DFT results

Crystal	System	Method	Remark	Cr–As interatomic distance (4 closest As neighbours) [angstrom]	Force constant k of the Cr–As stretch (4 nearest As atoms) [eV/Å²]
zinc-blende gallium(III) arsenide	Cr-on-Ga substitution (Cr_Ga), uncharged, 3 unpaired e⁻	PBEsol	rough, as its electronic state depends on the k-points	2.41	6.6